DFT results

r2SCAN+U predicts that triclinic FeTi4(PO4)6 (space group P-1, #2) has a field gradient Vzz (Fe) of 21.8 ×10²¹ V/m² and a field gradient's asymmetry (Fe) of 0.33. r2SCAN+rVV10 predicts that PbTiOF4 (space group Pbcm) has a field gradient Vzz (Pb) of -10.8 ×10²¹ V/m², a field gradient's asymmetry (Pb) of 0.07, a field gradient Vzz (Ti) of 0.75 ×10²¹ V/m², a field gradient's asymmetry (Ti) of 0.82, a quadrupole coupling size (Ti) of 4.48 MHz and a highest NQR line (Ti) of 0.892 MHz. r2SCAN predicts that tetragonal La2NiPt3As4 (space group P-4m2, #115) has a field gradient Vzz (La) of 1.15 ×10²¹ V/m², a field gradient's asymmetry (La) of 0.12, a quadrupole coupling size (La) of 5.73 MHz, a highest NQR line (La) of 1.23 MHz, a field gradient Vzz (Ni) of 0.51 ×10²¹ V/m² and a field gradient's asymmetry (Ni) of 0.00. r2SCAN predicts that rhombohedral MnAuSe2 (space group R-3m, #166) has a field gradient Vzz (Mn) of 0.34 ×10²¹ V/m², a field gradient's asymmetry (Mn) of 0.00, a quadrupole coupling size (Mn) of 2.68 MHz, a highest NQR line (Mn) of 0.804 MHz, a field gradient Vzz (Se) of 5.16 ×10²¹ V/m² and a field gradient's asymmetry (Se) of 0.00. r2SCAN+rVV10 predicts that monoclinic Y3BiSe6 (space group P21/m, #11) has a field gradient Vzz (Bi) of -11.6 ×10²¹ V/m², a field gradient's asymmetry (Bi) of 0.20, a quadrupole coupling size (Bi) of 119 MHz and a highest NQR line (Bi) of 19.7 MHz. r2SCAN gives monoclinic Eu2Mg(BO3)2 (space group C2/m, #12) a field gradient Vzz (Eu) of 11.7 ×10²¹ V/m², a field gradient's asymmetry (Eu) of 0.04, a quadrupole coupling size (Eu) of 256 MHz, a highest NQR line (Eu) of 76.9 MHz, a field gradient Vzz (Mg) of 0.96 ×10²¹ V/m² and a field gradient's asymmetry (Mg) of 0.70. r2SCAN gives tetragonal Sc3MgRh2 (space group P4/mmm, #123) a field gradient Vzz (Mg) of 0.60 ×10²¹ V/m², a field gradient's asymmetry (Mg) of 0.00, a quadrupole coupling size (Mg) of 2.86 MHz, a highest NQR line (Mg) of 0.859 MHz, a field gradient Vzz (Rh) of -1.15 ×10²¹ V/m² and a field gradient's asymmetry (Rh) of 0.00. r2SCAN gives monoclinic Ca4PtCu (space group C2/c, #15) a field gradient Vzz (Cu) of 1.69 ×10²¹ V/m², a field gradient's asymmetry (Cu) of 0.04, a quadrupole coupling size (Cu) of 8.98 MHz and a highest NQR line (Cu) of 4.49 MHz. r2SCAN gives monoclinic Ag2HgCl2F2 (space group C2/m, #12) a field gradient Vzz (F) of 8.71 ×10²¹ V/m² and a field gradient's asymmetry (F) of 0.00. r2SCAN gives orthorhombic MgZn2Ga (space group Cmcm, #63) a field gradient Vzz (Mg) of 0.69 ×10²¹ V/m², a field gradient's asymmetry (Mg) of 0.74, a quadrupole coupling size (Mg) of 3.33 MHz, a highest NQR line (Mg) of 0.918 MHz, a field gradient Vzz (Zn) of -2.16 ×10²¹ V/m² and a field gradient's asymmetry (Zn) of 0.51. r2SCAN gives tetragonal MnPd12Ag3 (space group P4/mmm, #123) a field gradient Vzz (Mn) of -0.44 ×10²¹ V/m², a field gradient's asymmetry (Mn) of 0.00, a quadrupole coupling size (Mn) of 3.50 MHz and a highest NQR line (Mn) of 1.05 MHz. r2SCAN gives trigonal NaLiHgO2 (space group P3m1, #156) a field gradient Vzz (Na) of -0.053 ×10²¹ V/m², a field gradient's asymmetry (Na) of 0.00, a quadrupole coupling size (Na) of 0.133 MHz, a highest NQR line (Na) of 0.067 MHz, a field gradient Vzz (Li) of 0.43 ×10²¹ V/m² and a field gradient's asymmetry (Li) of 0.00. r2SCAN gives orthorhombic Ti6MoFe5 (space group Immm, #71) a field gradient Vzz (Mo) of 1.06 ×10²¹ V/m², a field gradient's asymmetry (Mo) of 0.24, a quadrupole coupling size (Mo) of 0.564 MHz and a highest NQR line (Mo) of 0.167 MHz. r2SCAN gives Rh2InSn2 (space group Pmmn) a field gradient Vzz (In) of 11.5 ×10²¹ V/m², a field gradient's asymmetry (In) of 0.52, a quadrupole coupling size (In) of 215 MHz and a highest NQR line (In) of 35.1 MHz. r2SCAN gives Ta3Nb2Mo (space group P21/m) a field gradient Vzz (Mo) of 1.34 ×10²¹ V/m², a field gradient's asymmetry (Mo) of 0.99, a quadrupole coupling size (Mo) of 0.711 MHz and a highest NQR line (Mo) of 0.188 MHz. r2SCAN predicts that tetragonal RhAuZn2 (space group P4/mmm, #123) has a field gradient Vzz (Rh) of 0.54 ×10²¹ V/m², a field gradient's asymmetry (Rh) of 0.00, a field gradient Vzz (Zn) of 1.30 ×10²¹ V/m², a field gradient's asymmetry (Zn) of 0.00, a quadrupole coupling size (Zn) of 3.84 MHz and a highest NQR line (Zn) of 1.15 MHz. r2SCAN+rVV10 gives monoclinic KIrCl4 (space group C2/c, #15) a field gradient Vzz (K) of 1.90 ×10²¹ V/m², a field gradient's asymmetry (K) of 0.89, a quadrupole coupling size (K) of 2.77 MHz and a highest NQR line (K) of 1.56 MHz. r2SCAN+rVV10 gives triclinic C12H16GaNO5W (space group P-1, #2) a field gradient Vzz (N) of -5.75 ×10²¹ V/m², a field gradient's asymmetry (N) of 0.02, a quadrupole coupling size (N) of 2.84 MHz, a highest NQR line (N) of 2.14 MHz, a field gradient Vzz (Ga) of -18.0 ×10²¹ V/m² and a field gradient's asymmetry (Ga) of 0.71. r2SCAN+rVV10 predicts that SbICl4 (space group P1) has a field gradient Vzz (Sb) of -26.4 ×10²¹ V/m², a field gradient's asymmetry (Sb) of 0.13, a quadrupole coupling size (Sb) of 346 MHz, a highest NQR line (Sb) of 103 MHz, a field gradient Vzz (I) of 170 ×10²¹ V/m² and a field gradient's asymmetry (I) of 0.15. r2SCAN predicts that Ba2Ca3Al5Sn (space group P-6m2) has a field gradient Vzz (Ba) of -0.31 ×10²¹ V/m², a field gradient's asymmetry (Ba) of 0.00, a quadrupole coupling size (Ba) of 1.77 MHz, a highest NQR line (Ba) of 0.885 MHz, a field gradient Vzz (Sn) of 9.15 ×10²¹ V/m² and a field gradient's asymmetry (Sn) of 0.00. r2SCAN gives tetragonal Ni12InSb3 (space group P4/mmm, #123) a field gradient Vzz (In) of 0.62 ×10²¹ V/m², a field gradient's asymmetry (In) of 0.00, a quadrupole coupling size (In) of 11.6 MHz and a highest NQR line (In) of 1.93 MHz. r2SCAN+rVV10 gives monoclinic Ra2MgBr6 (space group P21/c, #14) a field gradient Vzz (Ra) of 7.07 ×10²¹ V/m², a field gradient's asymmetry (Ra) of 0.73, a field gradient Vzz (Mg) of 0.60 ×10²¹ V/m², a field gradient's asymmetry (Mg) of 0.78, a quadrupole coupling size (Mg) of 2.88 MHz and a highest NQR line (Mg) of 0.790 MHz. r2SCAN+U gives trigonal Cs3SrPu2Cl9 (space group P-3m1, #164) a field gradient Vzz (Sr) of -0.33 ×10²¹ V/m², a field gradient's asymmetry (Sr) of 0.00, a quadrupole coupling size (Sr) of 2.40 MHz and a highest NQR line (Sr) of 0.400 MHz. r2SCAN gives tetragonal YCu2O4 (space group I41/a, #88) a field gradient Vzz (O) of 9.37 ×10²¹ V/m², a field gradient's asymmetry (O) of 0.69, a quadrupole coupling size (O) of 5.80 MHz and a highest NQR line (O) of 1.61 MHz.